Calculated properties

## an O vacancy holding one H in amorphous In-Ga-Zn oxide (In:Ga:Zn = 2:1:2)
DD-PBE0 results
remark: a learned potential made the glass; not checked against measurements
spread (1σ) over sites in the reaction energy per H of H$_2$ gas filling the vacancy, with charge 0 empty and +1 filled and the Fermi energy at the CBM: 0.25 eV
spread (1σ) over sites in the reaction energy per H of H$_2$ gas filling the vacancy, with charge +2 empty and +1 filled and the Fermi energy at the CBM: 0.54 eV

## O vacancy containing two H atoms in an a-InGaZnO$_4$ model cooled at 270 K/ps
DD-PBE0 results
remark: a learned potential made the glass; not checked against measurements
spread (1σ) over sites in the reaction energy per H of H$_2$ gas filling the vacancy, with charge 0 empty and 0 filled and the Fermi energy at the CBM: 0.24 eV
spread (1σ) over sites in the reaction energy per H of H$_2$ gas filling the vacancy, with charge +2 empty and 0 filled and the Fermi energy at the CBM: 0.44 eV